First-principles data

[RPBE] Ge/Ni(111) (single adatom): distance to the nearest Ni atom (at the easiest hop's saddle) = 2.29 Å, height above the clean surface's outermost atom (at the easiest hop's saddle) = 1.85 Å, Bader charge (at the easiest hop's saddle) = 0.26 e, magnitude of its Hirshfeld spin moment (at the easiest hop's saddle) = 0.11 μB
[ωB97M-V/C-PCM//B3LYP-D4] Zn(OH)(H2O)2-TeH + H2O2 reaction in water (Zn–Te bond oxidation, cluster model of ZnTe), extra explicit H2O: 3, etchant: 1 mol/L, reaction type: multistep oxidation (remark: this method missed its lab check; the change with temperature is unreliable; probably too high, as this functional overestimates saddles with a long O-O bond; the metal has fewer neighbors than in many solids, so may react far more easily than its film; the metal may hold too few waters; ωB97M-V's barriers on metals are below measured ones): log10 of the Eyring rate per bond in s⁻¹ (80 °C, 1 mol/L of etchant) = -2.3
[RPBE on r2SCAN+rVV10 geometries] wurtzite Al0.67Sc0.33N(0001) film sandwiched between Ti-terminated TiN(111) electrodes under short-circuit conditions, 8 cation planes thick, ordered alloy with zigzag chains of the rarer cation, rock-salt TiN strained to fit the film, single domain, with Ga in place of all the outermost cations at its top interface (remark: not checked against measurements; the electrode is strained by up to 5.6%; an interface reacted): energy difference between the polarities (polarized up minus down) = -1.22 J/m²
[HSE06] hexagonal gallium nitride, complex formed by a Mn atom occupying a Ga lattice site and a N vacancy defect, charge -1, spin 2, about C1 symmetry, nucleus: N with 4 Ga at 1.92 to 1.96 Å, 3.64 Å from the atom with the most spin (remark: may be spin-contaminated): principal ¹⁴N hyperfine value (smallest in size) = -3.93 MHz, principal ¹⁴N hyperfine value (middle in size) = -4.12 MHz, principal ¹⁴N hyperfine value (largest in size) = -4.68 MHz, core-polarization part of the isotropic ¹⁴N hyperfine coupling = 0.17 MHz
[binary-encounter-Bethe (BEB) theory on G0W0 levels//ωB97X-D3(BJ)] gaseous BBr3(PMe3), name: tribromo(trimethylphosphine)boron (remark: not checked against measurements): total electron-impact ionization cross section at 10 eV = 0.291 Å², total electron-impact ionization cross section at 12 eV = 2.34 Å², total electron-impact ionization cross section at 15 eV = 6.23 Å², total electron-impact ionization cross section at 20 eV = 13.1 Å², total electron-impact ionization cross section at 30 eV = 22.0 Å², total electron-impact ionization cross section at 50 eV = 28.1 Å²
[r2SCAN] dinickel silicide in Pnma, In dissolved, rich limits from the elemental reference phases or the onset of spontaneous vacancy formation, neglecting secondary compound phases (remark: this method missed its lab check): equilibrium activation energy of diffusion by Ni vacancies, from its most stable site (Ni-rich) = 4.91 eV, equilibrium activation energy of diffusion by Ni vacancies, from its most stable site (Si-rich) = 1.75 eV
[harmonic transition-state theory on r2SCAN+rVV10//rev-vdW-DF2] reaction Co(acac)3* → Co(CH3C(O)CHC(CH2)O)(acac)2* + H* on Si-terminated CoSi2(111) precovered with 16.1 Si per nm², 1.49 nm² cell, acac: acetylacetonate (remark: the same calculation in rev-vdW-DF2 missed its lab check on clean surfaces' barriers; may be too fast, as any rise to the separated fragments isn't counted): log10 of the forward rate constant in s⁻¹ (200 °C) = -9.7, log10 of the forward rate constant in s⁻¹ (300 °C) = -5.7, log10 of the forward rate constant in s⁻¹ (400 °C) = -2.8, log10 of the reaction probability per collision from the gas (300 °C) = -7.9
[r2SCAN] non-crystalline In–Ga–Zn oxide with [In]:[Ga]:[Zn] = 5:1:6, O atom (bonded to 1 Ga and 3 Zn; 3.63 Å from the defect) at interstitial H (charge -1; as H on metal; nearest metals Zn at 1.6 Å, Zn at 1.7 Å, In at 3.1 Å, In at 3.4 Å and Zn at 3.4 Å) (remark: such values missed their lab check; a learned potential made the glass; usually not the lowest form at this charge; includes a lasting rearrangement of the glass): quadrupole coupling C_Q of ¹⁷O = -2.77 MHz, field-gradient asymmetry η = 0.39